ordered Hf0.75Zr0.25O2 (P-42m, no. 111), neutral oxygen vacancy defect, oxygen chemical potential at its upper limit
functional: r2SCAN
E_f: 6.3 eV

Hf9 Se1 W4 (P63/mmc, no. 194), neutral selenium vacancy defect, selenium chemical potential at its upper limit
functional: r2SCAN
E_f: 3.5 eV

As2 Mg6 Te14 Zn11 (Fmm2, no. 42), neutral zinc vacancy defect, zinc chemical potential at its upper limit
functional: r2SCAN
E_f: 0.9 eV

B2 Ca1 Rh2 (Fddd, no. 70), neutral calcium vacancy defect, calcium chemical potential at its upper limit
functional: r2SCAN
E_f: 3.5 eV

Rb2HgSe (Fm-3m), neutral Se vacancy, Se-rich
functional: r2SCAN+rVV10
E_f: 3.8 eV

Cu1 Li13 N14 Zr7 (P3, no. 143), neutral nitrogen vacancy defect, nitrogen chemical potential at its upper limit
functional: r2SCAN
E_f: 3.8 eV

As6 O25 Si5 (R-3, no. 148), neutral oxygen vacancy defect, oxygen chemical potential at its upper limit
functional: r2SCAN
E_f: 2.3 eV

Ge1 Se2 Sr4 (I-42d, no. 122), neutral selenium vacancy defect, selenium chemical potential at its upper limit
functional: r2SCAN
E_f: 4.9 eV

Ca6 O8 Ru1 (Fm-3m, no. 225), neutral oxygen vacancy defect, oxygen chemical potential at its upper limit
functional: r2SCAN
E_f: 5.0 eV

CaAuGa (Pnma), neutral Ga vacancy, Ga-rich
functional: r2SCAN
E_f: 1.3 eV

Cu1 Nb1 S3 (Pnma, no. 62), neutral copper vacancy defect, copper chemical potential at its upper limit
functional: r2SCAN
E_f: 1.7 eV

Bi4 Sc5 Te1 (I4/m, no. 87), neutral tellurium vacancy defect, tellurium chemical potential at its upper limit
functional: r2SCAN+rVV10
E_f: 4.2 eV

Al4 C4 Hf1 (P-6m2, no. 187), neutral aluminum vacancy defect, aluminum chemical potential at its upper limit
functional: r2SCAN
E_f: 1.2 eV

Mo1 O12 Rb2 Ta2 Te1 (C2, no. 5), neutral oxygen vacancy defect, oxygen chemical potential at its upper limit
functional: HSE06
E_f: 2.4 eV

Ca2 Rh2 Zn1 (Immm, no. 71), neutral calcium vacancy defect, calcium chemical potential at its upper limit
functional: r2SCAN
E_f: 3.2 eV

As2 Se1 Te2 (R-3m, no. 166), neutral tellurium vacancy defect, tellurium chemical potential at its upper limit
functional: r2SCAN+rVV10
E_f: 1.3 eV